| crystal | case | theory | remark | infrared intensity I⊥ (per cell, field perpendicular to the surface plane) [km/mol] |
|---|---|---|---|---|
| amorphous SiO₂ surface carrying 4.1 × 10¹⁴ OH/cm² | band of the O-H stretch of OH bonded to Hf (the higher in wavenumber of 2 such; one mode per cell) at the reacting site before the step O-H* + O-Hf(OH)3* → (O)2Hf(OH)2* + H2O (earlier: HfCl4 binds at O-H and loses Cl as HCl, then H2O replaces the grafted group's Cl with OH, releasing HCl (three times)), 1.5 nm² supercell | GGA-PBEsol | not checked against measurements; one small patch, and a learned potential made the glass | 150 |